First-principles data

Sr3GaSb3 (C2/m, #12) by DFT (r2SCAN) => formation enthalpy -1.03 eV/atom
LiFe3NiP12 (R-3, #148) by PBEsol, Reuss's bound at 300 K => Reuss-averaged bulk modulus at 300 K (PBEsol) 153.9 GPa